Calculated properties

alpha-Al2O3 in R-3c, Tc on Al's site, charge +2, spin 1, about C1 symmetry, nucleus: Al with 6 O at 1.84 to 1.96 Å, 3.32 Å from the atom with the most spin
functional: DD-PBE0 on HSE06 geometries
quadrupole coupling eQVzz/h of ²⁷Al: -2.32 MHz
net spin on the atom (in its Voronoi cell): 0.006 electrons

2H-AlN, pair made of H at an interstitial site and an Y dopant on an Al site, charge 0, spin 1/2, about Cs symmetry, nucleus: Al with 4 N at 1.88 to 1.89 Å, 3.9 Å from the atom with the most spin, mean of 2 alike
functional: HSE06 hybrid DFT
remark: this charge is never the stable one
quadrupole coupling eQVzz/h of ²⁷Al: 1.61 MHz
field-gradient asymmetry η: 0.67
net spin on the atom (in its Voronoi cell): 0.014 electrons
net s spin on the atom (in its PAW sphere): 0.003 electrons
net p spin on the atom (in its PAW sphere): 0.007 electrons
net d spin on the atom (in its PAW sphere): 0.002 electrons